Calculated properties

1. monoclinic YBiO4 (P2/c): r²SCAN atomic volume 13.1 A^3/atom
2. tetragonal Pt2PdZn4 (I4/mmm): GGA-PBEsol atomic volume 15.2 A^3/atom